DFT results

orthorhombic Li₂CaTiO₄ (Pmn2₁) by r2SCAN -> bulk modulus K 57 GPa
monoclinic Rb₃Zr₂I₆Br (C2/c) by r2SCAN+rVV10 -> bulk modulus K 17 GPa